DFT results

Ti (P6_3/mmc), free-standing 1.07 nm diameter [0001] nanowire, 24 atoms per repeat by RPBE on rescaled r2SCAN geometries (remark: functionals differ widely on its moments) => max. site magnetic moment 0.00 μB
Co (P63/mmc), free-standing 1.7 nm thick (10-10) film, 16 atomic layers, both faces Co-terminated and cut 0.71 Å above the next layer by r2SCAN on rescaled PBEsol geometries => max. site magnetic moment 1.96 μB, minimum local magnetic moment (negative if antiparallel to the largest) 1.80 μB, signed sum of atomic magnetic moments in the 16-atom cell 29.28 μB